Calculated properties

PET-OMAD-S (machine-learned potential) gives tantala [Cmmm, orthorhombic] (+1% (001) biaxial strain) an E(ε) − E(0) of 4.715 meV/atom and a ⟨σ$_∥$⟩ (tension positive) of 5.355 GPa. DFT (PBEsol) predicts that TaNb5Co2 [I4/mmm] has a lowest zone-centre optic mode frequency (negative when imaginary) of 43.28 cm^-1. PET-OMat-S (machine-learned potential) predicts that La2InCuSi2 [P-6m2] has a lowest zone-centre optic mode frequency (negative when imaginary) of -64.02 cm^-1. DFT (r2SCAN) predicts that CdHg$_2$STe$_2$ [P3m1, trigonal] (remark: without LO-TO splitting) has a highest Γ-point phonon frequency of 236 cm^-1. rMS-RPBEl gives Al$_4$N$_3$As [Pmm2, orthorhombic] a calculated VBM–CBM gap of 0.0 eV. DFT (r2SCAN) predicts that KHClI [Pm] (at 8 GPa) (remark: without LO-TO splitting) has a highest Γ-point phonon frequency of 1099 cm^-1. r²SCAN+D3(BJ) gives Nb$_3$SnS$_8$ [P$\bar{3}$m1, trigonal] (remark: doubtful: the cell and its end members may not have kept one structure) a ΔH$_{mix}$ relative to SnS$_2$ (P$\bar{3}$m1) and NbS$_2$ (P$\bar{3}$m1) of 73.49 meV/atom. PET-OMat-S (machine-learned potential) predicts that rutile-type zirconium dioxide (external pressure of 4 GPa) has a lowest zone-centre optic mode frequency (negative when imaginary) of 46.64 cm^-1, an orientation-averaged phonon thermal conductivity at 300 K of 15.67 W m⁻¹ K⁻¹, a phonon thermal conductivity perpendicular to the c-axis at 300 K of 13.79 W m⁻¹ K⁻¹, a lattice thermal conductivity κ$_L$ along c at 300 K of 19.43 W m⁻¹ K⁻¹ and an average κ$_L$ at 300 K (isotopically pure) of 15.87 W m⁻¹ K⁻¹. Experiment gives ZrO2 (phase not stated) at ambient pressure a thermal conductivity of 2.1 W/(m K) (ceramic, 298 K) and a thermal conductivity of 2.09 W/(m K) (ceramic, 293 K, 3-10% porosity). hybrid DFT (HSE06) gives copper aluminium diselenide [P4$_2$/m, tetragonal] (+2.25% (001) biaxial strain) a calculated minimum direct band gap of 4.064 eV, an E(ε) − E(0) of 1.016 meV/atom and a ⟨σ$_∥$⟩ (tension positive) of 0.235 GPa. In experiments on unstrained CuAlSe2 (chalcopyrite, I-42d), the band gap is 2.65 eV (110 K). MACE-MPA-0+D3(BJ) (machine-learned potential) predicts that IBrCl$_2$ [P$\bar{1}$, triclinic] (external pressure of 8 GPa) has a cell volume per atom of 24 Å^3/atom. HSE06+BSE predicts that BeMg$_3$Te$_4$ [Cm, monoclinic] (-1.5% axial strain in the [010] direction) has an index of refraction at 589 nm (excitons included) of 2.802. HISS predicts that WV$_3$C$_4$ [Pmm2, orthorhombic] (same cell size and shape as WMo$_3$C$_4$) has a calculated VBM–CBM gap of 0.0 eV. hybrid DFT (HSE06) gives Nb3Al5 [Pmmm] a calculated VBM–CBM gap of 0.0 eV. PET-MAD-S 1.6 (machine-learned potential) gives Cs$_2$InSb [Amm2, orthorhombic] a bulk modulus K of 12 GPa. DFT (r2SCAN) predicts that CsNaS [P$\bar{6}$m2, hexagonal] has a harmonic mean of the directional hole effective masses of 0.893 m_e. DFT (r2SCAN) predicts that ZrTiGe [P$\bar{6}$2m, hexagonal] has a room-temperature resistivity of 40 uOhm cm.